{"compound": "K2SnF6 (potassium hexafluorostannate)", "space_group": "P2_1/c", "method": "r2SCAN", "average volume per atom [Å^3/atom]": 19.8}
{"compound": "Y2PtSn", "space_group": "I4_1md", "system": "nonmagnetic calculation", "method": "r2SCAN", "average volume per atom [Å^3/atom]": 25.0}
{"compound": "Mo3NiB3", "space_group": "Cmcm", "method": "r2SCAN", "average volume per atom [Å^3/atom]": 10.2}
{"compound": "CaFe2Co2B4", "space_group": "P-4", "system": "nonmagnetic calculation", "method": "r2SCAN", "average volume per atom [Å^3/atom]": 10.0}
{"compound": "Pd2Au2Sn5Bi3", "space_group": "P1", "system": "nonmagnetic calculation", "method": "r2SCAN", "average volume per atom [Å^3/atom]": 25.1}
{"compound": "Hf2Ni2Sn", "space_group": "Immm", "method": "r2SCAN", "average volume per atom [Å^3/atom]": 16.9}
{"compound": "Tl3Hf2Br9", "space_group": "P63/m", "method": "rev-vdW-DF2", "average volume per atom [Å^3/atom]": 31.4}
{"compound": "Ba3ZnMn2O6", "space_group": "C2", "method": "HSE06", "average volume per atom [Å^3/atom]": 17.3}